First-principles data

α-cristobalite SiO2(101) with 4.9 single silanols per nm², reaction O-AlMe(OiPr)* + NH3 → O-AlMe(NH2)* + iPrOH (co-reactant's ligand exchange; following O-H* + AlMe2(OiPr) → O-AlMe(OiPr)* + CH4; the grafted Al is bonded to one O and one OH of the surface), 1.63 nm² cell
functional: transition-state theory on RPBE//r²SCAN+rVV10
remark: r2SCAN+rVV10 missed its lab check on barriers
log_10 r for barrier crossing from the gas phase (r in s⁻¹ per unoccupied site, p = 1 Torr, T = 100 °C): -0.7
log_10 r for barrier crossing from the gas phase (r in s⁻¹ per unoccupied site, p = 1 Torr, T = 200 °C): -0.1
log_10 r for barrier crossing from the gas phase (r in s⁻¹ per unoccupied site, p = 1 Torr, T = 300 °C): 0.3
log_10 r for barrier crossing from the gas phase (r in s⁻¹ per unoccupied site, p = 1 Torr, T = 400 °C): 0.6
log10 of the rate constant (s⁻¹) for reaction from the adsorbed state at 100 °C: 1.9
log10 of the rate constant (s⁻¹) for reaction from the adsorbed state at 200 °C: 4.0